Calculated properties

Formula; Space group; System; Functional; Remark; Result
all-amorphous Al2O3-on-InGaZn4O7 stack; -; "Al atom (bonded to 5 O at 1.76 to 1.90 Å; 4.6 Å from the defect's centre; 3.3 Å into the amorphous Al2O3 from the other interface) at an O vacancy with added H (charge +3; 3.7 Å into the amorphous Al2O3 from the interface) in a stack"; HSE06 ΔSCF; "atoms' shifts narrowly missed their lab check; one small model of the interface; includes a wider rearrangement of the stack; atoms move off their sites; the passivant doesn't stay bonded at the defect; a lower structure may be missing; the frozen core made Al's shifts 12% off in test molecules"; core-level Al 2p binding-energy shift (relative to the mean line inside the amorphous Al2O3 without the defect) 1.00 eV
monoclinic ZrO2; P21/c; Al on Zr's site next to Hf on Zr's site, charge -1, atom: Al with 6 O at 1.86 to 2.13 Å, part of the defect; PBEsol ΔSCF on r²SCAN geometries; such values missed their lab check, which had only other elements; core-level Al 2p binding-energy shift (relative to Al on Zr's site at charge -1) 0.01 eV
amorphous Al2O3 on amorphous SiO2; -; "Al atom (bonded to 4 O at 1.72 to 1.80 Å; 2.0 Å from the defect's centre; 3.2 Å into the amorphous Al2O3 from the interface) at an O vacancy with added 2 H (charge +4; 2.4 Å into the amorphous Al2O3 from the interface) in a stack"; HSE06 ΔSCF; "atoms' shifts narrowly missed their lab check; one small model of the interface; includes a wider rearrangement of the stack; an unsure alignment; atoms move off their sites; the passivant doesn't stay bonded at the defect; the frozen core made Al's shifts 12% off in test molecules"; core-level Al 2p binding-energy shift (relative to the same atom without the defect) 2.33 eV
HfZrO4; Pc; Al_{Zr}-W_{Hf} associate, polar orthorhombic phase, Hf and Zr in alternate (001) planes, charge +1, atom: Al with 6 O at 1.90 to 2.10 Å, part of the defect; r²SCAN ΔSCF; such values missed their lab check, which had only other elements; "core-level Al 2p binding-energy shift (relative to Al on Hf's site at charge -1) 0.09 eV; initial-state part of the Al 2p shift (relative to Al on Hf's site at charge -1) 0.07 eV; final-state (screening) part of the Al 2p shift (relative to Al on Hf's site at charge -1) 0.02 eV"
α-Al2O3; -; Y_{Al}-H_{i} associate, charge -1, atom: Al with 1 H at 1.59 Å and 6 O at 1.91 to 2.10 Å, 1.6 Å from the defect; HSE06 ΔSCF on r²SCAN geometries; such values missed their lab check, which had only other elements; core-level Al 2p binding-energy shift (relative to the perfect crystal) -0.50 eV
all-amorphous Al2O3-on-InGaZnO4 stack; -; "Al atom (bonded to 4 O at 1.69 to 1.82 Å; 2.8 Å from the defect's centre; 4.0 Å into the amorphous Al2O3 from the interface) at an O vacancy with added N (charge +4; spin moment 1 μB; 1.5 Å into the amorphous Al2O3 from the interface) in a stack"; HSE06 ΔSCF; "atoms' shifts narrowly missed their lab check; one small model of the interface; the mean of any spin-split line; includes a wider rearrangement of the stack; an unsure alignment; atoms move off their sites; the frozen core made Al's shifts 12% off in test molecules"; core-level Al 2p binding-energy shift (relative to the same atom without the defect) 1.05 eV
zinc-blende AlAs; F-43m; Te on As's site next to interstitial H, charge 0, atom: Al with 1 H at 1.67 Å, 3 As at 2.43 Å and 1 Te at 3.13 Å, 1.7 Å from the defect; HSE06 ΔSCF on r²SCAN geometries; "such values missed their lab check, which had only other elements; one k-point can split like atoms by about 0.3 eV"; core-level Al 2p binding-energy shift (relative to the perfect crystal) -0.35 eV
Al2O3 layer on the (0001) surface of GaN; -; "Al atom (bonded to 1 H at 1.66 Å and 5 O at 1.80 to 2.01 Å; bonded to the added H; 3.6 Å into the amorphous Al2O3 from the interface at the N face (000-1) of GaN) at interstitial H (charge -1; 3.2 Å into the amorphous Al2O3 from the interface at the N face (000-1) of GaN) in a stack"; r²SCAN ΔSCF on HSE06 geometries; "atoms' shifts narrowly missed their lab check; one small model of the interface; the glass has partly ordered; includes a wider rearrangement of the stack; the frozen core made Al's shifts 12% off in test molecules"; core-level Al 2p binding-energy shift (relative to the same atom without the defect) -0.90 eV
fully strained Al0.25Ga0.75N on (0001) GaN; -; "Al atom (bonded to 3 N at 1.85 to 1.86 Å; 2.0 Å from the defect's centre; 6.1 Å into the Al0.25Ga0.75N from the interface at the N face (000-1) of GaN) at an N vacancy (charge +1; 6.1 Å into the Al0.25Ga0.75N from the interface at the Ga face (0001) of GaN) in a stack"; r²SCAN ΔSCF on HSE06 geometries; "atoms' shifts narrowly missed their lab check; one small model of the interface; the alloy is an ordered stand-in; the frozen core made Al's shifts 12% off in test molecules"; core-level Al 2p binding-energy shift (relative to the same atom without the defect) 0.74 eV
h-BN; P63/mmc; Al on B's site next to N on B's site, at the measured lattice, charge +2, atom: Al with 4 N at 1.74 to 1.99 Å, part of the defect; HSE06 ΔSCF on r²SCAN geometries; such values missed their lab check, which had only other elements; core-level Al 2p binding-energy shift (relative to Al on B's site at charge 0) 2.60 eV
cubic Y2O3; Ia-3; Al on Y's site next to a vacancy of Y, charge -3, on the Y site with 6 O at 2.28 Å and the Y site with 6 O at 2.25 to 2.33 Å, atom: Al with 4 O at 1.77 to 1.87 Å, part of the defect; r²SCAN ΔSCF; such values missed their lab check, which had only other elements; "core-level Al 2p binding-energy shift (relative to Al on Y's site at charge 0) -1.14 eV; initial-state part of the Al 2p shift (relative to Al on Y's site at charge 0) -1.17 eV; final-state (screening) part of the Al 2p shift (relative to Al on Y's site at charge 0) 0.03 eV"
all-amorphous Al2O3-on-InGa3Zn2O8 stack; -; "Al atom (bonded to 1 H at 1.64 Å and 3 O at 1.72 to 1.78 Å; bonded to the added H; 1.8 Å into the amorphous Al2O3 from the interface) at an O vacancy with added 2 H (charge +2; 0.1 Å into the amorphous Al2O3 from the interface) in a stack"; PBEsol ΔSCF on HSE06 geometries; "atoms' shifts narrowly missed their lab check; one small model of the interface; includes a wider rearrangement of the stack; the frozen core made Al's shifts 12% off in test molecules"; "core-level Al 2p binding-energy shift (relative to the same atom without the defect) 0.67 eV; initial-state part of the Al 2p shift (relative to the same atom without the defect) 0.92 eV; final-state (screening) part of the Al 2p shift (relative to the same atom without the defect) -0.25 eV"
tetragonal SrTiO3; I4/mcm; Al on Ti's site next to Nb on Ti's site, charge 0, atom: Al with 6 O at 1.92 to 1.93 Å, part of the defect; r²SCAN ΔSCF; such values missed their lab check, which had only other elements; "core-level Al 2p binding-energy shift (relative to Al on Ti's site at charge -1) 0.01 eV; initial-state part of the Al 2p shift (relative to Al on Ti's site at charge -1) -0.01 eV; final-state (screening) part of the Al 2p shift (relative to Al on Ti's site at charge -1) 0.02 eV"
amorphous Al2O3 with an orthorhombic Hf0.5Zr0.5O2(100) overlayer; -; "Al atom (bonded to 5 O at 1.82 to 2.02 Å; 2.9 Å from the defect's centre; 2.3 Å into the amorphous Al2O3 from the interface) at interstitial O (charge 0; 4.1 Å into the amorphous Al2O3 from the interface) in a stack"; HSE06 ΔSCF; "atoms' shifts narrowly missed their lab check; one small model of the interface; the alloy is an ordered stand-in; a lower structure may be missing; the frozen core made Al's shifts 12% off in test molecules"; core-level Al 2p binding-energy shift (relative to the mean line inside the amorphous Al2O3 without the defect) 0.52 eV
Mo(110)/amorphous Al2O3/Mo(110) with an excess of 6.2 O atoms nm⁻²; -; "Al atom (bonded to 5 O at 1.79 to 2.01 Å and 1 Cl at 2.49 Å; bonded to the added Cl; 3.5 Å into the amorphous Al2O3 from the electrode's outer plane) at interstitial Cl (2.2 Å into the amorphous Al2O3 from the electrode's outer plane) in a stack"; PBEsol ΔSCF on r²SCAN geometries; "atoms' shifts narrowly missed their lab check; one small model of the interface; the stack has a lower, rebuilt form; includes a wider rearrangement of the stack; the shift's zero is unsure by a few tenths of an eV; the frozen core made Al's shifts 12% off in test molecules"; "core-level Al 2p binding-energy shift (relative to the mean line 3 to 5.5 Å from the metal in the amorphous Al2O3 without the defect) -0.05 eV; initial-state part of the Al 2p shift (relative to the mean line 3 to 5.5 Å from the metal in the amorphous Al2O3 without the defect) 0.30 eV; final-state (screening) part of the Al 2p shift (relative to the mean line 3 to 5.5 Å from the metal in the amorphous Al2O3 without the defect) -0.35 eV"
2H-AlN; -; Y_{Al}-V_{N} associate, charge +1, atom: Al with 3 N at 1.84 to 1.89 Å, 2.0 Å from the defect; r²SCAN ΔSCF; such values missed their lab check, which had only other elements; "core-level Al 2p binding-energy shift (relative to the perfect crystal) 0.53 eV; initial-state part of the Al 2p shift (relative to the perfect crystal) 0.97 eV; final-state (screening) part of the Al 2p shift (relative to the perfect crystal) -0.44 eV"